Calculated properties

Calculations on La2NiZn5 (Cmcm) with DFT (r2SCAN) yield a width of hyperbolic range of 0.00 eV and a mean interband ε2 from 800 to 2500 nm of 57.
Calculations on tetragonal Ca-La-Ni compound CaLa2Ni2 (P4/mbm, tetragonal) with DFT (r2SCAN) yield a width of hyperbolic range of 0.00 eV and a mean interband ε2 from 800 to 2500 nm of 39.
Calculations on orthorhombic Hf-Ir-Cu compound HfIrCu (Cmcm, orthorhombic) with DFT (r2SCAN) yield a width of hyperbolic range of 0.00 eV and a mean interband ε2 from 800 to 2500 nm of 37.
With DFT (r2SCAN), we obtain for Sr2Rh2Cu3 (C2/m) a width of hyperbolic range of 0.00 eV and a mean interband ε2 from 800 to 2500 nm of 31.
Calculations on tetragonal Ca-Ag-In compound CaAg8In4 (I4/mmm, tetragonal) with DFT (r2SCAN) yield a width of hyperbolic range of 0.00 eV and a mean interband ε2 from 800 to 2500 nm of 45.
With DFT (r2SCAN), we obtain for tetragonal scandium titanium nitride (ScTiN2) (P4/mmm, tetragonal) a width of hyperbolic range of 0.00 eV and a mean interband ε2 from 800 to 2500 nm of 1.4.
With DFT (r2SCAN), we obtain for orthorhombic Ag-Au-Ga compound AgAu5Ga2 (Immm, orthorhombic) a width of hyperbolic range of 0.00 eV and a mean interband ε2 from 800 to 2500 nm of 36.
Calculations on orthorhombic Ho-Zn compound HoZn3 (Pnma, orthorhombic) with DFT (r2SCAN) yield a width of hyperbolic range of 0.00 eV and a mean interband ε2 from 800 to 2500 nm of 39.